First-principles data

Q: What does DFT-LDA give for ZrNBr (space group Pmmn) (remark: doubtful)?
A: The electron effective mass is 0.43 electron masses.

Task: estimate the r²SCAN result for the N_{O} defect (site 5 of 6) in WV3O8 (space group Pmm2) (6.25% N-doped).
Answer: lattice constant a 3.896 Å, lattice constant b 6.083 Å, lattice constant c 8.433 Å, mean distance from the doped site to its 3 nearest neighbours 1.882 Å and change in volume per atom -0.511 %

Q: What does PBE+D3(BJ)+U give for MgCd2Zn3Se6 (space group P31m)?
A: The electron effective mass is 0.12 electron masses.

Q: What does HSE give for WC-type ZrTe?
A: The calculated band gap is 0.00 eV.

Q: What does GGA-PBE give for SrCa3Pb2Ti2O12 (space group P-4) (remark: doubtful)?
A: The hole mass (harmonic mean over directions) is 4.342 m_e.

Q: What does LAK give for TiV2W3N6 (space group Imm2)?
A: The density of states within about 0.4 eV of the Fermi level is 0.357 states/eV per atom.

Q: What does SevenNet-l3i5 (machine-learned potential) give for Cd3HgTeS3 (space group Cm)?
A: The transverse speed of sound in a polycrystal is 1.562 km/s and the elastic Debye temperature is 171.2 K.

Q: What does PBEsol+D3 give for a sheet of BiSbS3 (space group C2/m) (1 layer)?
A: The electron effective mass is 0.15 electron masses.